Compound	Space group	System	Method	Remark	Result
ZrTi2Ni	Cmcm	(132) surface, no spin	r²SCAN	-	work function 3.74 eV
AuIrSe4	P2/m, #10	-	r²SCAN	-	bulk modulus 54 GPa
CaLaFeSbO6	P1, #1	-	r2SCAN+U	-	shear modulus 58 GPa; Young's modulus 154 GPa
TbTiO3F	P21/c, #14	-	r²SCAN	4f moments left out	net moment 0.00 μB/atom
ordered Sr0.5Ca0.5O2	P4/mmm, #123	-	DD-RSH-CAM with spin-orbit coupling	-	computed excess of the least direct gap over the band gap by DD-RSH-CAM 0.00 eV
Y3N2	R-3m, #166	-	r2SCAN+rVV10	-	volume 18.3 Å³/atom
strontium orthoplumbate	Pbam, #55	temperature: 300, mass of: Pb, mass: 53.0	Boltzmann equation in r2SCAN, with Pb's mass set to 53	-	mean lattice thermal conductivity at 300 K by the Boltzmann equation in r2SCAN, with one element's mass changed 7.18 W/(m K); lattice thermal conductivity in its best direction at 300 K by the Boltzmann equation in r2SCAN, with one element's mass changed 9.36 W/(m K); lattice thermal conductivity in its worst direction at 300 K by the Boltzmann equation in r2SCAN, with one element's mass changed 6.08 W/(m K); ratio of the best direction's lattice thermal conductivity to the worst's at 300 K by the Boltzmann equation in r2SCAN, with one element's mass changed 1.54; mean lattice thermal conductivity with one isotope of each element at 300 K by the Boltzmann equation in r2SCAN, with one element's mass changed 7.20 W/(m K); mean width of the phonons, as a share of their frequency, at 300 K by the Boltzmann equation in r2SCAN, with one element's mass changed 2.43 %
Os3Si7	Im-3m	-	r2SCAN, from the optical spectrum	-	plasma energy of the free electrons 2.47 eV
M-type LuTaO4	C2/c	-	r²SCAN	-	shear modulus 79 GPa; Young's modulus 207 GPa
Ag3BiSe4	C2/m, #12	-	r2SCAN+rVV10	-	density 7.76 g/cm³; energy above competing phases 27 meV/atom; cohesive energy 3.05 eV/atom; states at Fermi level 0.37 per eV per atom
Ta5W2	I4/mmm	spin-orbit: if heavy	Ziman's formula (on r2SCAN's electron-phonon coupling, with PBEsol's spin-orbit correction)	-	rise of the phonon-limited resistivity with temperature at 300 K in r2SCAN, with any correction for spin-orbit coupling 0.354 % per K
Pd4V2O9	P-3c1, #165	-	r2SCAN+U	-	volume 11.2 Å³/atom
NaSrZrSbO6	F-43m	-	r2SCAN+rVV10	-	shear modulus 104 GPa; Young's modulus 262 GPa
Be2Si2AsP3	C2	-	HSE06	-	energy of formation -0.41 eV/atom
Rb2Zn2O3	P21/c, #14	-	r²SCAN	-	density 5.22 g/cm³; energy above competing phases 56 meV/atom
Ba3SeO6	C2/m, #12	(11-1) slab	r²SCAN	-	surface energy 0.68 J/m2
Bi5Se8	F-43m, #216	(111) slab	r2SCAN+rVV10	-	surface energy 0.30 J/m2
CuHg2GaSe4	I-42m, #121	-	r2SCAN+rVV10	-	shear modulus 19 GPa; Young's modulus 51 GPa
In3SiO6	R-3, #148	-	r²SCAN	-	density 6.49 g/cm³; energy above competing phases 238 meV/atom; cohesive energy 4.81 eV/atom; states at Fermi level 0.11 per eV per atom
Zn3In2Te6	R3, #146	-	r2SCAN+U	-	share of the heat-carrying phonons' scattering that is by four-phonon collisions at 300 K by the Boltzmann equation in r2SCAN+U 9.5 %; rise in the lattice thermal conductivity in r2SCAN+U at 300 K with one isotope of each element 1.0 %
HgSbAs	R3m, #160	-	r2SCAN+rVV10	-	density 7.66 g/cm³; energy above competing phases 75 meV/atom; cohesive energy 2.13 eV/atom; states at Fermi level 0.176 per eV per atom
CuHg2GaS4	I-42m	-	r²SCAN	-	energy of formation -0.44 eV/atom
MoBr3	P63/mcm	-	Boltzmann equation in r2SCAN+U+rVV10	-	share of the lattice thermal conductivity that is tunnelling between modes at 300 K by the Boltzmann equation in r2SCAN+U 1.38 %; mean width of the phonons, as a share of their frequency, at 300 K by the Boltzmann equation in r2SCAN+U 1.40 %
GaGeSbO6	P42nm, #102	-	r2SCAN+U	-	bulk modulus 228 GPa